Crystal, Symmetry, Theory, Result, experiment
K2TlBiSe3, "P213, No. 198", r²SCAN+rVV10, density ρ 5.47 g/cm³; E_compound − E_competing phases 28 meV/atom; cohesive energy 3.01 eV/atom, -
Pt4HgSn7, P-43m, BEEF-vdW, density ρ 10.48 g/cm³; E_compound − E_competing phases 41 meV/atom; electronic density of states at the Fermi level N(E_F) 0.38 per eV per atom, -
PbO, Aem2, r²SCAN+rVV10, density ρ 9.69 g/cm³; E_compound − E_competing phases 12 meV/atom; cohesive energy 4.24 eV/atom, "PbO (litharge, tetragonal, P4/nmm): density = 9.334 g/cm³ (X-ray); PbO (phase not stated): cohesive energy = 661.5 kJ/mol (298.15 K, atomisation enthalpy at 298 K)"
KTP-type KSnO(AsO4), -, r2SCAN, density ρ 4.18 g/cm³; E_compound − E_competing phases -14 meV/atom; cohesive energy 4.43 eV/atom, -
IrNb3Mo2Te8, "P1, No. 1", r²SCAN+rVV10, density ρ 7.62 g/cm³; E_compound − E_competing phases 64 meV/atom; cohesive energy 4.69 eV/atom; electronic density of states at the Fermi level N(E_F) 0.24 per eV per atom, -
Cu2AuBeZn, "I4mm, No. 107", r2SCAN, density ρ 10.67 g/cm³; E_compound − E_competing phases 45 meV/atom; cohesive energy 3.38 eV/atom; electronic density of states at the Fermi level N(E_F) 0.26 per eV per atom, -
Ce3N4, "I-43d, No. 220", r2SCAN, density ρ 7.77 g/cm³; E_compound − E_competing phases 85 meV/atom; cohesive energy 5.94 eV/atom, -
PtSiSb, Pbca, r2SCAN, density ρ 9.78 g/cm³; E_compound − E_competing phases -23 meV/atom; cohesive energy 4.80 eV/atom, -